Calculated properties

## elementary step Al(N(CH3)2)3F* → Al(N(CH3)2)3* + F* over the Al–Ir-terminated (110) surface of IrAl
rev-vdW-DF2 results
Al-F distance in the transition state (breaking bond): 2.84 Å
magnitude of the transition state's imaginary frequency (rigid slab): 16 cm-1
net Bader charge on the adsorbate in the transition state: -0.65 e
zero-point correction to the forward barrier: -0.08 eV

## decomposition AlF2* → AlF* + F* over Al-terminated γ-TiAl(110)
rev-vdW-DF2 results
Al-F distance in the transition state (breaking bond): 3.34 Å
magnitude of the transition state's imaginary frequency (rigid slab): 104 cm-1
net Bader charge on the adsorbate in the transition state: -1.21 e
zero-point correction to the forward barrier: -0.02 eV

## formation of Al(N(CH3)2)* and F* from Al(N(CH3)2)F* on the RhAl(110) surface terminated by aluminum and rhodium
rev-vdW-DF2 results
Al-F distance in the transition state (breaking bond): 2.56 Å
magnitude of the transition state's imaginary frequency (rigid slab): 130 cm-1
net Bader charge on the adsorbate in the transition state: 0.14 e
zero-point correction to the forward barrier: -0.04 eV